Simulation summary

Pb$_5$Sb$_3$O$_{12}$F (P6$_3$/m) by DFT-r2SCAN => magnetic moment 0.00 μB/atom
VTe2 (C2/m) by r²SCAN+rVV10 (remark: the magnetic order is undecided) => magnetic moment 0.43 μB/atom
InSc$_{23}$Ba$_{24}$O$_{60}$ (Pm) by DFT-r2SCAN => magnetic moment 0.00 μB/atom
TlNO$_3$-III by DFT-r2SCAN => magnetic moment 0.00 μB/atom
Sn$_2$O$_3$ (P2$_1$/c) by optB86b-vdW => magnetic moment 0.00 μB/atom
AgMg2AlSe4 (Pmn21) by DFT-HSE06 => magnetic moment 0.00 μB/atom
Sc$_4$C$_3$ (Pm$\bar{3}$m) by r²SCAN+rVV10 (remark: the magnetic order is undecided) => magnetic moment 0.09 μB/atom
TaTlBr$_3$Cl$_3$ (R3m) by r²SCAN+rVV10 => magnetic moment 0.00 μB/atom
BiNaSe$_2$ (R$\bar{3}$m) by DFT-r2SCAN => magnetic moment 0.00 μB/atom
SiSe (Cmc2$_1$) by optB86b-vdW => magnetic moment 0.00 μB/atom
Zn$_6$Pt$_4$La (P$\bar{6}$m2) by DFT-r2SCAN => magnetic moment 0.00 μB/atom
Sc$_2$Ba$_3$O$_5$Se (P4/mmm) by DFT-r2SCAN => magnetic moment 0.00 μB/atom